First-principles data

r²SCAN predicts that SbAlF$_6$ in R-3 has a calculated bandgap energy of 5.1 eV.
HSE06 predicts that InGaPAs in Pmm2 ([001] axis strained by -3.6%, remaining dimensions unchanged) has a calculated bandgap energy of 1.4 eV.